Calculated properties

| Compound | System | Theory | Remark | Result |
|---|---|---|---|---|
| Si(100)-(2×1) surface with all dimers doubly occupied by H (one per dimer atom) | one impact of a neutral 15 eV Ar atom, incident at 0° to the surface normal, trajectory 1.92 Å and 0.14 Å from two Si atoms at 1.2 Å and 2.5 Å below the top respectively, 0 K slab, depth zero at the host's highest atom and increasing inward | r²SCAN molecular dynamics | one trajectory, not a mean | lattice kinetic energy of the slab at time 499.3 fs 6.48 eV; lattice kinetic energy of the slab at time 541.1 fs 4.59 eV |
| half-monolayer O on Mo(110), (2×1) structure with O in threefold-coordinated hollow sites | one impact of a neutral 25 eV Ar atom, along the surface normal, aimed 0.1 Å off the outermost atom (O), line of flight 0.10 Å from O located 1.1 Å above the top and 1.65 Å from Mo at the top, substrate at 0 K, depths positive below the host's highest atom, negative above | r²SCAN molecular dynamics | one trajectory, not a mean | lattice kinetic energy of the slab at time 74.2 fs 9.00 eV; lattice kinetic energy of the slab at time 97.6 fs 7.13 eV; lattice kinetic energy of the slab at time 121.4 fs 5.72 eV; lattice kinetic energy of the slab at time 145 fs 7.76 eV; lattice kinetic energy of the slab at time 169.2 fs 9.02 eV; lattice kinetic energy of the slab at time 209.4 fs 13.60 eV |
| restructured amorphous Si3N4 with fluorine and NH | one impact of a neutral 50 eV Ar atom, incident at 75° from the normal, on a line that passes 0.80 Å from H 0.7 Å above the top and 1.53 Å from N at the top, slab at 0 K, depths below the host's highest atom, negative above it | r²SCAN molecular dynamics | one trajectory, not a mean; a learned potential made the glass | lattice kinetic energy of the slab at time 27.3 fs 3.71 eV; lattice kinetic energy of the slab at time 31.9 fs 5.37 eV; lattice kinetic energy of the slab at time 41.2 fs 4.85 eV; lattice kinetic energy of the slab at time 54.8 fs 6.40 eV; lattice kinetic energy of the slab at time 67.2 fs 15.50 eV; lattice kinetic energy of the slab at time 78.4 fs 14.04 eV |
| α-cristobalite SiO2(101) bearing 4.9 single silanols per nm² plus 2.5 added HF per nm² | one impact of a neutral 25 eV Ar atom, normal incidence, aim point 0.1 Å from the highest-lying Si, line–atom distances 0.65 Å (F, 0.4 Å above top) and 0.10 Å (Si, 1.1 Å below top), 0 K slab, depth = distance below the highest host atom, negative when above | r²SCAN molecular dynamics | the total energy wasn't well conserved; one trajectory, not a mean | lattice kinetic energy of the slab at time 1.2 fs 0.00 eV; lattice kinetic energy of the slab at time 7.1 fs 0.00 eV; lattice kinetic energy of the slab at time 13 fs 0.06 eV; lattice kinetic energy of the slab at time 20.4 fs 4.00 eV; lattice kinetic energy of the slab at time 30.8 fs 13.40 eV; lattice kinetic energy of the slab at time 43.4 fs 12.96 eV |